r2SCAN+rVV10//rev-vdW-DF2 predicts that MoOCl4(g) + 2 Al(CH3)3(g) → Mo(s) + 2 Al(CH3)Cl2(g) + CO(g) + 3 CH4(g) (remark: this method missed its lab check, putting depositions too far uphill) has an electronic reaction energy of -3.70 eV, a reaction free energy with each gas at 1 bar (200 °C) of -5.38 eV, a reaction free energy with each gas at 1 bar (300 °C) of -5.72 eV and a reaction free energy with each gas at 1 bar (400 °C) of -6.05 eV.

ωB97M-V//ωB97X-D3(BJ) predicts that the gas-phase protolysis Ti(OH)Cl3 + H2O → Ti(OH)2Cl2 + HCl has a Eckart tunneling factor at the highest transition state (100 °C) of 1.6, a Eckart tunneling factor at the highest transition state (200 °C) of 1.3, a Eckart tunneling factor at the highest transition state (300 °C) of 1.2 and a Eckart tunneling factor at the highest transition state (400 °C) of 1.2.

r2SCAN predicts that cubic Rh (No. 225) (one-dimensional strain normal to (110), laterally clamped) (remark: run without spin, though a magnetic state lies lower at the highest stress) has a stiffness of the softest long-wavelength acoustic wave (at 6% tensile strain) of 72.1 GPa and a stiffness of the softest long-wavelength acoustic wave (at 9% tensile strain) of 32.8 GPa.

binary-encounter-Bethe (BEB) theory on G0W0 levels//ωB97X-D3(BJ) predicts that gaseous AlMe2(NH2) (name: amidodimethylaluminium) (remark: this method missed its lab check) has a peak total electron-impact ionization cross section of 12.6 Å².

PBEsol + defect scattering theory gives O at a vacancy of Ni near Ni on Al's site in orthorhombic Ni5Al3 (No. 65) (replacing one 4j Al atom, with the a axis shorter than b) (remark: not checked against measurements; probably only metastable against splitting into two defects) a residual resistivity in the dilute limit (averaged over directions) of 40.0 μΩ cm per at.%.

PBEsol at r2SCAN's lattice predicts that a vacancy–Si defect pair (VO–SiHf) in o-HfO2 (No. 29) (charge 0, at a 3-fold site of O, C1 symmetry, atom: the defect's Si, with 3 O as neighbours) has a single-atom (Einstein) wavenumber (stiffest axis, with all other atoms held) of 424 cm-1.

ωB97M-V//r2SCAN+rVV10 gives the reaction Al* + 3 F* + 3 CF3COOH(g) → Al(CF3COO)3(g) + 3 HF(g) at the added Al atom (originally bonded to 5 F) on (01-12) face of α-AlF3 after addition of one AlF3 formula unit (1.92 nm² slab cell) (remark: r2SCAN+rVV10 missed its lab check on which materials etch) an overall reaction energy per atom removed of 3.27 eV.

r2SCAN gives an In atom (bonded to 6 O; 3.64 Å from the defect) at an O vacancy holding one H (charge -1; as H on metal; the missing O was bonded to 3 In and 1 Zn; nearest metals In at 1.9 Å, Zn at 2.2 Å, In at 2.3 Å, In at 2.5 Å and Ga at 3.2 Å) in amorphous In-Ga-Zn oxide (In:Ga:Zn = 4:1:1) (remark: not checked against measurements; a learned potential made the glass; it may ionize in a larger cell; metals trap two of the electrons, and in HSE06 such forms are almost never as stable as charge +1; without the cell's charged background, about 0.2 eV higher per unit of positive charge; with the core hole its sign may differ) an initial-state In 1s binding-energy shift (relative to its element's mean in the defect-free film) of 0.27 eV and an initial-state In 1s binding-energy shift (relative to the same atom without the defect) of 0.05 eV.

optB86b-vdW on r2SCAN geometries predicts that a substitutional In impurity at the Ti site (InTi) in cubic RuTi (No. 221) (Δμi ≤ 0 and vacancy E_f ≥ 0 as the only bounds on the rich limits, no limits from other compounds) (remark: not checked against measurements) has a solution energy (Ru-rich, In from bulk In) of -0.21 eV and a solution energy (Ti-rich, In from bulk In) of 1.32 eV.

r2SCAN+rVV10 predicts that the reaction Si-O + HBr → Si-Br + H-O of one molecule with one Si-O bond in a-HfSiO4 (single site picked for low TS energy, d(Si–O) = 1.61 Å, attacked Si coordination 4 O, leaving O coordination 1 Si + 1 Hf, ∠Si–O–Hf = 109°) (remark: this method missed its lab check on reaction energies; a learned potential made the glass; other bonds change too; the search is unsure in glasses with a metal; the attacked bond doesn't fully break) has a free energy of reaction (each gas at 1 bar, 25 °C) of 0.75 eV, a free energy of reaction (each gas at 1 bar, 400 °C) of 1.34 eV and a free energy of reaction (each gas at 1 bar, 900 °C) of 2.10 eV.

PBEsol predicts that the band of the Ge-H stretch of GeH3 bonded to Ge (mixed with the Si-H stretch of SiH bonded to three Si; 2 modes per cell) at the reacting site after the step Ge2H6(g) → GeH3* + GeH3* (at two bonded surface atoms (bare Ge and bare Ge)) on H/Si(110) (H-capped everywhere but the reacting site) (1.3 nm² per periodic cell) (remark: not checked against measurements; the product may have lower forms) has an infrared intensity (per cell, field normal to the surface) of 6.3 km/mol.

HSE06 ΔSCF gives a Hf atom (bonded to 5 O at 1.99 to 2.24 Å; 2.1 Å from the defect's centre; 3.0 Å into the amorphous HfO2 from the interface) at an O vacancy (charge 0; 3.2 Å into the amorphous HfO2 from the interface) in a stack of Si(001)–HfO2 interface (remark: atoms' shifts narrowly missed their lab check; one small model of the interface; the frozen core made Hf's shifts 21% too large in test molecules) a core-level Hf 4f binding-energy shift (relative to the same atom without the defect) of -0.72 eV.

rev-vdW-DF2 predicts that the band of the Si-H stretch of SiH bonded to three Ru (one mode per cell) at the reacting site before the step Cl* + SiH3* → SiH3Cl (earlier: SiH3Cl dissociates at its bond to Cl) on clean Ru(0001) (1.0 nm² per periodic cell) has a mean length of the stretching bonds of 1.495 Å.

rev-vdW-DF2 gives the band of the O-H stretch of hydrogen-bonded OH bonded to Si (one mode per cell) at the reacting site after the step O-H* + O-HfBr3* → (O)2HfBr2* + HBr (earlier: HfBr4 binds at O-H and loses Br as HBr) on a-SiO2 terminated by OH at an areal density of 4.1 nm⁻² (1.5 nm² per periodic cell) (remark: such values missed their lab check in r2SCAN+rVV10; one small patch, and a learned potential made the glass; the product may have lower forms) a harmonic wavenumber of 3406 cm-1.

r2SCAN molecular dynamics predicts that one impact of a neutral 25 eV Ar atom on bare MgO(100) surface (incident along the normal, aimed at a point 0.1 Å from the highest Mg atom, on a line that passes 0.10 Å from Mg at the top and 0.09 Å from O 2.1 Å below the top, slab at 0 K, depths below the host's highest atom, negative above it) (remark: one trajectory, not a mean) has a distance from the projectile to its nearest atom (at 61.1 fs) of 2.23 Å, a distance from the projectile to its nearest atom (at 83.2 fs) of 2.24 Å, a distance from the projectile to its nearest atom (at 100.2 fs) of 2.66 Å, a distance from the projectile to its nearest atom (at 115.2 fs) of 3.07 Å, a distance from the projectile to its nearest atom (at 130.1 fs) of 3.48 Å and a distance from the projectile to its nearest atom (at 145.1 fs) of 4.01 Å.

optB88-vdW//rev-vdW-DF2 gives the reaction Hf(MeCp)2* + H* → Hf(MeCp)* + MeCpH* on Si-terminated HfSi(210) (axes b < c < a) (MeCpH: 1-methylcyclopentadiene) (remark: the same calculation in rev-vdW-DF2 missed its lab check; a lower minimum lies just before the saddle; only an estimate, as no saddle converged) an activation barrier from the separately adsorbed reactants of 0.52 eV.

r2SCAN+rVV10 gives an intact Si–O bond close to the interface of SiO2 on Si0.75Ge0.25(001) strained to the Si lattice (0.8 Å into the amorphous SiO2 from interface 1, total charge 0, reaction: Si-O + H2O → Si-OH + H-O) (remark: one path at one site in one model; the bonds that change differ from those named; not checked against measurements) an energy of the initial state relative to the neutral site alone and H2O in the gas of -0.41 eV, an energy of the transition state relative to the neutral site alone and H2O in the gas of 1.67 eV and an energy of the final state relative to the neutral site alone and H2O in the gas of 1.14 eV.

DD-RSH-CAM predicts that Ru on Al's site in InAl3As4 (P-43m) (an ordered alloy) has a highest stable charge of 1 e and a lowest stable charge of -2 e.

HSE06 ΔSCF on r2SCAN+rVV10 geometries predicts that a surface N atom (bonded to H and Si, and to W of the adsorbate; accepting an H bond from N, donating an H bond to N; level with the adsorbate-free surface's top heavy atom) beside the adsorbed product of the step N-W(NtBu)2(NMe2)* + NH3 → N-W(NtBu)2(NH2)* + HNMe2 (earlier: W(NtBu)2(NMe2)2 binds at N-H and loses NMe2 as HNMe2) on β-Si3N4(0001) with 6.0 NH2 and 6.0 NH per nm² (coverage 0.67 per nm²) (remark: its lab check passed, but had no case like this; the product may have lower forms) has a core-level N 1s binding energy (from the vacuum level of the adsorbate-free surface, calibrated to one measured line) of 401.05 eV and a core-level N 1s binding-energy shift (relative to the substrate's own line) of 0.61 eV.

HSE06 on r2SCAN geometries gives Zn2SnO4 (P4122) with Ce replacing 12.5% of the Zn atoms, i.e. 3.1×10²¹ Ce atoms per cm³ (charge-neutral periodic doping, site bonded to 4 oxygen atoms, cell fixed to the undoped r2SCAN lattice, no spin-orbit interaction) (remark: this method missed its lab check) a calculated change in the band gap (undoped host with as many electrons in jellium) of -0.291 eV, a rise of the absorption edge (undoped host with as many electrons in jellium) of 1.766 eV, an optical effective mass (undoped host with as many electrons in jellium) of 0.539 m_e and a unscreened plasma energy (undoped host with as many electrons in jellium) of 2.81 eV.

rev-vdW-DF2 gives HfH(NH)F* dissociation into HfHF* and NH* on the Hf/N-terminated HfN(100) surface (remark: this method missed its lab check) an activation barrier from the adsorbed reactant of 2.40 eV.

r2SCAN+rVV10//rev-vdW-DF2 gives the reaction Ni(iPr-amd)2(g) → Ni(s) + 2 CH3CH(CH3)NCHCH3(g) + 2 C2H2(g) + 2 HCN(g) + 3 H2(g) (iPr-amd: N,N'-diisopropylacetamidinate) (remark: this method missed its lab check, putting depositions too far uphill) an electronic reaction energy of 10.40 eV, a reaction free energy with each gas at 1 bar (200 °C) of 3.29 eV, a reaction free energy with each gas at 1 bar (300 °C) of 2.05 eV and a reaction free energy with each gas at 1 bar (400 °C) of 0.81 eV.

r2SCAN+rVV10 gives an unsupported (112) nanosheet comprising 8 cationic layers of t-Hf0.5Zr0.5O2 (P42/nmc) (indexing cell 3.6 × 3.6 × 5.2 Å, alternate-plane Hf/Zr order, substitution per face: 1 × (2 Cl for one O) per 37 Å²) (remark: the same calculation in HSE06 missed its lab check; it may have no barrier to the lower form; only metastable; the k-mesh can miss a band edge) an ionisation energy (from the bulk band edge, face with the higher vacuum level) of 9.32 eV and an ionisation energy (from the bulk band edge, face with the lower vacuum level) of 9.21 eV.

optB86b-vdW on r2SCAN geometries gives interstitial Mg in TiTaN2 (I41/amd) (an ordered alloy) (remark: not checked against measurements; a lower, disordered structure isn't counted; it pushes an atom of Ti off its site) a solution energy (against bulk Mg) of 7.79 eV.